an unsupported (101) nanosheet comprising 3 cationic layers of t-HfO2 (P42/nmc) (indexed on a 3.6 × 3.6 × 5.2 Å cell, with 4 H2O taken up on each face per 45 Å² cell) was studied in HSE06 on r2SCAN+rVV10 geometries (remark: the same calculation in r2SCAN+rVV10 missed its lab check; the bare film is only metastable; it may have no barrier to the lower form; only metastable), where its total-energy change on adsorption per H2O added to the pristine slab (negative if stabilizing) equals -0.964 eV.
Within HSE06-D3(BJ)//r2SCAN+rVV10, the etch step (*C)CH3 → *CH + CH2(g) (CH2 leaving; once the site has reacted with 2 H2) on diamond(100)-(2×1) with each dimer atom capped by one H (1.01 nm² cell) (remark: its k-points omit Γ, so the gap may be too wide) is found to have a calculated electronic gap of the starting thin slab model, counting surface states of 4.51 eV, a slab valence band maximum (VBM) including surface states, relative to vacuum, before reaction of -4.98 eV and a lowest unoccupied level of the slab relative to the vacuum level before reaction of -0.47 eV.
Within rev-vdW-DF2, BH2 adsorbed on Rh(211) precovered with 10.3 B per nm² (1.07 nm² cell) is found to have a net Bader charge of the adsorbate of 0.02 e, an adsorption-induced work function change of -0.01 eV and a highest adsorbate normal-mode frequency (harmonic approximation) of 2503 cm⁻¹.
Within HISS, a Mo vacancy near the interface of a-HfO2 on single-layer MoS2 (3.1 Å into the monolayer MoS2 from interface 2, at a site bonded to 6 S) (remark: one site in one model; not converged with the cell's size; a broken-symmetry spin state; the same calculation in HSE06 missed its lab check) is found to have an ε(+4/+3) − E_VBM (monolayer MoS2) of 0.30 eV and an ε(+3/+2) − E_VBM (monolayer MoS2) of 0.69 eV.
Within HSE06 on r2SCAN geometries, the nearest metal to an H on metal at an O vacancy holding one H (charge +1) in amorphous indium-zinc oxide (5:1 In:Zn) (remark: such values missed their lab check, which had only other elements; a learned potential made the glass; some sites include a lasting rearrangement of the glass) is found to have an average absolute ¹¹⁵In quadrupole coupling constant C_Q over 14 sites occupied by In of 218 MHz, an unsigned quadrupolar coupling C_Q of the ¹¹⁵In nucleus, lowest value among 14 sites where the species is In of 142 MHz, a ¹¹⁵In C_Q magnitude (max. of 14 In sites) of 384 MHz, a 1σ dispersion in the magnitude of C_Q (e²qQ/h) for ¹¹⁵In over 14 indium sites of 80 MHz, an average of abs(C_Q) for indium-115 over the 7 sites where it is bound to 4 O and 1 H of 234 MHz and an average of abs(C_Q) for indium-115 over the 6 sites where it is bound to 5 O and 1 H of 170 MHz.
Within DD-r2SCAN, Te on O's site in bixbyite In2O3 [Ia-3] (net spin 1 μB at charge +3 and 0 μB at charge +2, in a metastable form at charge +2) (remark: it has rearranged away from the named sites; one charge is never the lowest (negative U); such barriers missed their lab check, and real ones can be far lower) is found to have an electron capture barrier from Marcus theory (initial charge state +3) of 0.02 eV.
Within HISS, interstitial H in non-crystalline In-Mg oxide of metal ratio In:Mg = 5:1 (remark: a learned potential made the glass; the activation energy is too high, to judge by measurements on In-Ga-Zn oxides) is found to have a σ_Em,LR over samples, from the deepest site, q = +1 of 0.17 eV.
Within PBEsol, the band of the symmetric B-H stretch of BH2 bonded to B (one mode per cell) at the reacting site after the step Si-H* + B2H6 → Si-B2H5* + H2 on Si(100)-(2×1):H with one H bonded to each Si of every dimer (1.2 nm² cell) (remark: the product may have lower forms) is found to have a mean length of the bonds involved in the stretch of 1.203 Å.
Within DD-r2SCAN, Nb on Zr's site next to Si on Zr's site in monoclinic ZrO2 [P21/c] (in its lowest form at each charge) (remark: not checked against measurements) is found to have an Ω_rel for q = +1 with E_F at the valence-band maximum of -5.4 Å^3, a relaxation volume at charge +1, Fermi level at the bottom of the conduction band of -5.1 Å^3, a linear strain dependence of the formation energy under in-plane biaxial tension on (001), defect charge +1, Fermi level pinned at the valence band edge of 178 meV/% and a linear coefficient of E_f(ε) for uniaxial stress in the [100] direction, ε > 0 in tension, charge state +1, ε_F at the VBM of 26 meV/%.
The band of the Si-O stretch of O bonded to Hf and Si (mixed with the Hf-O stretch of O bonded to Hf and Si; one mode per cell) at the reacting site after the step O-H* + HfCl4 → O-HfCl3* + HCl on hydroxylated α-quartz SiO2(0001) with 9.7 geminal Si–OH per nm² (1.4 nm² cell) was studied in rev-vdW-DF2 (remark: such values missed their lab check in r2SCAN+rVV10; the product may have lower forms), where its vibrational frequency in the harmonic approximation equals 1003 cm⁻¹.
Within B2GP-PLYP-D3(BJ)//ωB97X-D3(BJ), the gas-phase ion-pair formation e⁻ + Ti(NMe2)3(O2CH) → Ti(NMe2)2(O2CH)⁻ + NMe2⁺ (rearranged) + e⁻ (remark: not checked against measurements; a ground state's spin is unsure) is found to have an E_th (thermochemical, 0 K) of 8.91 eV.
cyclo[CH(O)CHCHCHCH]_ads → Cp_ads + O_ads on the (100) facet of Ir was studied in r2SCAN+rVV10//rev-vdW-DF2 (remark: the same calculation in rev-vdW-DF2 missed its lab check), where its reaction barrier measured from the adsorbed reactant equals 0.76 eV.
the gas-phase ligand exchange GaF3 + SiH(CH3)3 → GaHF2 + SiF(CH3)3 was studied in ωB97M-V//ωB97X-D3(BJ) (remark: not checked against measurements), where its H(TS) − H(separated reactants) at 298 K on the singlet (S = 0) surface equals -23.5 kJ mol⁻¹.
the product complex of the gas-phase protolysis Hf(N(CH3)2)3Cp + HCOOH → Hf(N(CH3)2)3(HCOO) + CpH (singlet) was studied in ωB97X-D3(BJ), where its ΔS(298 K, 1 bar) relative to separated reactants equals -156.6 J/(mol K) and its overall charge on the first reactant's atoms by Hirshfeld (stockholder) partitioning equals 0.19 e.
A primary knock-on oxygen atom in InGaZnO4 (layered, Ga/Zn-ordered structure, axes b < a < c, bonded to 1 Ga and 3 In, 182-atom cell at 0 K, kicked along [-1 0.76 0.51], 20° from pointing at a bonded neighbour, on a line that passes 0.8 Å from the In atom 2.1 Å ahead, one trajectory after a recoil of 29.7 eV) was studied in HSE06 on r2SCAN geometries (remark: not checked against measurements; may be off, as a trajectory didn't conserve energy well; may depend on the k-points and the cell's size), where its trajectory's peak potential energy above that of the defect-free crystal equals 20.87 eV.
Within transition-state theory on RPBE, a single Cu adatom at a densely packed step edge of Ni(100) (remark: the same calculation in r2SCAN+rVV10 missed its lab check on barriers; the prefactor is assumed, and may be tenfold off) is found to have a single-path rate of adatom descent at the step via atomic exchange at 25 °C of 0.00045 s⁻¹, a single-path rate of adatom descent at the step via atomic exchange at 100 °C of 0.69 s⁻¹, a single-path rate of adatom descent at the step via atomic exchange at 250 °C of 2900 s⁻¹ and a single-path rate of adatom descent at the step via atomic exchange at 400 °C of 300000 s⁻¹.
A S substitutional on Si (SSi) in zinc-blende Si0.5Ge0.5 (an ordered alloy, charge 0, Td symmetry) was studied in RPBE at r2SCAN's lattice (remark: the cell may be too small; may depend on the cell's size and k-points), where its average S–Ge bond length over 4 bonds to the defect S equals 2.521 Å.
Within HSE06 on r2SCAN geometries, an In atom (bonded to 5 O; to 6 O without the defect; 3.90 Å from the defect) at an O vacancy holding one H (charge -1; as H on metal; the missing O was bonded to 1 In, 2 Ga and 1 Zn; nearest metals Ga at 1.7 Å, Zn at 2.1 Å, In at 2.3 Å, Ga at 2.6 Å and Ga at 3.4 Å) in a-In–Ga–Zn–O with cation ratio In:Ga:Zn = 1:4:1 (remark: such values missed their lab check, which had only other elements; a learned potential made the glass; metals trap two of the electrons, and in HSE06 such forms are almost never as stable as charge +1; includes a lasting rearrangement of the glass) is found to have a quadrupole coupling constant C_Q of ¹¹⁵In of -262 MHz.
An In atom (bonded to 4 O; to 5 O without the defect; 2.39 Å from the defect) at an O vacancy (charge +2; the missing O was bonded to 1 In and 3 Zn; nearest metals Zn at 2.4 Å, In at 2.4 Å, Zn at 2.5 Å, Zn at 2.7 Å and Zn at 2.9 Å) in amorphous indium-zinc oxide (1:3 In:Zn) was studied in r2SCAN (remark: such values missed their lab check, which had only other elements; a learned potential made the glass; the sign means little, as η is near 1), where its quadrupole coupling constant C_Q of ¹¹⁵In equals 235 MHz and its electric field gradient asymmetry parameter equals 0.98.
Within ωB97M-V with measured sublimation enthalpies, the reaction 1/3 [CuCl]3(g) + 1/2 chd(g) → Cu(s) + 1/2 C6H6(g) + HCl(g) (chd: 1,3-cyclohexadiene) (remark: this method missed its lab check) is found to have a ΔH_rxn(298 K) of -0.17 eV.
the product complex of the gas-phase silylation Ru(CH2CHCH2)2(cod) + SiH4 → Ru(CH2CHCH2)(SiH3)(cod) + CH3CHCH2 (singlet; cod: 1,5-cyclooctadiene) was studied in ωB97X-D3(BJ), where its H-C internuclear distance for the bond formed in going from reactants to products equals 1.10 Å and its Mayer bond index of the H-C bond that the reaction creates equals 0.95.
the reaction CH3CH2OH* → CH2CH2OH* + H* on Mo(110) precovered with 10.7 O per nm² (1.12 nm² cell) was studied in r2SCAN+rVV10//rev-vdW-DF2 (remark: the same calculation in rev-vdW-DF2 missed its lab check on clean surfaces' barriers; the layer has a lower arrangement that the search missed; the layer rearranges into a higher form than its reference, and a lower one may exist; any barrier to entering the layer is left out), where its E_TS − E(gas-phase reactant) equals -0.29 eV.
Within LAK ΔSCF on r2SCAN geometries, a Zn atom (neighbours O at 1.91, 1.96, 2.01 and 2.01 Å; nearest metal In at 2.86 Å; 2.46 Å from the defect) at interstitial H (charge +1; as a hydroxyl; nearest metals Zn at 2.4 Å, Zn at 2.5 Å, Zn at 2.6 Å, In at 2.7 Å and Zn at 3.0 Å) in amorphous indium-zinc oxide (1:2 In:Zn) (remark: not checked against measurements; a learned potential made the glass; without the cell's charged background, about 0.2 eV higher per unit of positive charge) is found to have a ΔBE(Zn 2p) relative to the Zn mean in the defect-free film of 0.08 eV.
Within ωB97M-V/SMD//B3LYP-D4, the aqueous cleavage of the Si-Si bond of SiH-Si at a corner of a ten-atom cage cut from silicon and capped with H, as on a (111) face (a cluster model of silicon) by F⁻ with NH4⁺ (3 further explicit waters, etchant at 1 mol/L, its parts already together, direct path with no adduct) (remark: this method missed its lab check; no saddle was found, so a constrained structure stands in for it) is found to have an electronic energy of the first transition state relative to the separated reactants (Si-F forms and Si-Si breaks) of 54.3 kJ/mol.